DFT results

Compound; Space group; Method; Remark; Result; expt.
Mn2Au3Sb3; P4/mmm; r2SCAN+rVV10; -; "maximum on-site magnetic moment 4.16 μB; net magnetization 0.00 T; magnitude of the spin polarisation of the Fermi-level density of states 0.00 %; energy gain of the FM state over the most stable alternative spin configuration -47 meV per magnetic atom"; -
CoSnF7; P-1; r2SCAN+U+rVV10; -; maximum on-site magnetic moment 2.98 μB; -
NbCo2CdP3; P4/nmm; r2SCAN+rVV10; the magnetic order is undecided; "maximum on-site magnetic moment 0.74 μB; net magnetization 0.09 T; magnitude of the spin polarisation of the Fermi-level density of states 10 %; energy gain of the FM state over the most stable alternative spin configuration 0.0 meV per magnetic atom"; -
SrTiO; P4/nmm; r²SCAN; -; "maximum on-site magnetic moment 1.07 μB; net magnetization 0.00 T; magnitude of the spin polarisation of the Fermi-level density of states 0.00 %; energy gain of the FM state over the most stable alternative spin configuration -34 meV per magnetic atom"; -
Ca10Cr6BO26; P-1; r²SCAN; -; "maximum on-site magnetic moment 1.00 μB; net magnetization 0.14 T; magnitude of the spin polarisation of the Fermi-level density of states 100 %; energy gain of the FM state over the most stable alternative spin configuration 5 meV per magnetic atom"; -
Mg13Cd2Zn3Ni3O21; Cm; r2SCAN+U; the magnetic order is undecided; "maximum on-site magnetic moment 1.68 μB; net magnetization 0.17 T; energy gain of the FM state over the most stable alternative spin configuration 0.0 meV per magnetic atom"; -
Ni4Bi2S; P4/mmm; r2SCAN+rVV10; the magnetic order is undecided; "maximum on-site magnetic moment 0.37 μB; net magnetization 0.00 T; magnitude of the spin polarisation of the Fermi-level density of states 0.00 %; energy gain of the FM state over the most stable alternative spin configuration -2 meV per magnetic atom"; -
SrPrTc2O5N; C2; r²SCAN; 4f moments left out; "maximum on-site magnetic moment 1.14 μB; net magnetization 0.00 T; energy gain of the FM state over the most stable alternative spin configuration -178.3 meV per magnetic atom"; -
Mn4CoNi3As4; P-43m; r²SCAN; -; "maximum on-site magnetic moment 3.67 μB; net magnetization 1.00 T; magnitude of the spin polarisation of the Fermi-level density of states 84 %; energy gain of the FM state over the most stable alternative spin configuration 119 meV per magnetic atom"; -
Co2Ni2PdAs; Cmcm; r²SCAN; -; "maximum on-site magnetic moment 2.05 μB; net magnetization 0.70 T; magnitude of the spin polarisation of the Fermi-level density of states 48 %; energy gain of the FM state over the most stable alternative spin configuration 5 meV per magnetic atom"; -
HoMnPS; Pmn21; r2SCAN+rVV10; 4f moments left out; "maximum on-site magnetic moment 4.02 μB; net magnetization 0.00 T; energy gain of the FM state over the most stable alternative spin configuration -253 meV per magnetic atom"; -
CoNbF6; P-1; r2SCAN+U; -; "maximum on-site magnetic moment 2.62 μB; net magnetization 0.00 T; energy gain of the FM state over the most stable alternative spin configuration -2 meV per magnetic atom"; -
WFe; Pm-3m; r²SCAN; -; "maximum on-site magnetic moment 2.26 μB; net magnetization 0.83 T; magnitude of the spin polarisation of the Fermi-level density of states 35 %; energy gain of the FM state over the most stable alternative spin configuration 13 meV per magnetic atom"; -
AlCrGeSe5; Pnma; r2SCAN+rVV10; the magnetic order is undecided; "maximum on-site magnetic moment 2.91 μB; net magnetization 0.17 T; energy gain of the FM state over the most stable alternative spin configuration 0.0 meV per magnetic atom"; -
MnAl2Sn; P-1; r²SCAN; -; "maximum on-site magnetic moment 3.17 μB; energy gain of the FM state over the most stable alternative spin configuration -97 meV per magnetic atom"; -
CrSiTeO7; P1; r2SCAN+rVV10; the magnetic order is undecided; "maximum on-site magnetic moment 2.22 μB; net magnetization 0.20 T; magnitude of the spin polarisation of the Fermi-level density of states 100 %; energy gain of the FM state over the most stable alternative spin configuration 0.0 meV per magnetic atom"; -
Ni2RhPd2; R-3m; r²SCAN; the magnetic order is undecided; "maximum on-site magnetic moment 1.07 μB; net magnetization 0.54 T; magnitude of the spin polarisation of the Fermi-level density of states 45 %; energy gain of the FM state over the most stable alternative spin configuration 0.0 meV per magnetic atom"; -
ZnNiSb2O5; P21/c; r2SCAN+U+rVV10; the magnetic order is undecided; "maximum on-site magnetic moment 1.69 μB; net magnetization 0.09 T; energy gain of the FM state over the most stable alternative spin configuration -6 meV per magnetic atom"; -
CeScCdH7; P1; r2SCAN+rVV10; the magnetic order is undecided; "maximum on-site magnetic moment 0.84 μB; net magnetization 0.11 T; magnitude of the spin polarisation of the Fermi-level density of states 90 %; energy gain of the FM state over the most stable alternative spin configuration 0.0 meV per magnetic atom"; -
CoHfSnO6; P21212; r2SCAN+U+rVV10; -; "maximum on-site magnetic moment 0.97 μB; net magnetization 0.00 T; energy gain of the FM state over the most stable alternative spin configuration -4 meV per magnetic atom"; -
Sr2YCoO5; P21/c; r2SCAN+U; -; "maximum on-site magnetic moment 2.78 μB; net magnetization 0.00 T; energy gain of the FM state over the most stable alternative spin configuration -3 meV per magnetic atom"; -
MnCoB; Pmma; r²SCAN; -; "maximum on-site magnetic moment 2.95 μB; net magnetization 1.65 T; magnitude of the spin polarisation of the Fermi-level density of states 37 %; energy gain of the FM state over the most stable alternative spin configuration 65 meV per magnetic atom"; -
h-lutetium manganite; P63cm; r2SCAN+U; the magnetic order is undecided; "maximum on-site magnetic moment 3.27 μB; net magnetization 0.26 T; energy gain of the FM state over the most stable alternative spin configuration -29 meV per magnetic atom"; ordered moment = 3.7 μB (hexagonal YMnO3 type, for Mn, neutron diffraction)
Na2Fe3Si3; P21/m; r²SCAN; -; "maximum on-site magnetic moment 2.30 μB; net magnetization 0.00 T; magnitude of the spin polarisation of the Fermi-level density of states 0.00 %; energy gain of the FM state over the most stable alternative spin configuration -10.1 meV per magnetic atom"; -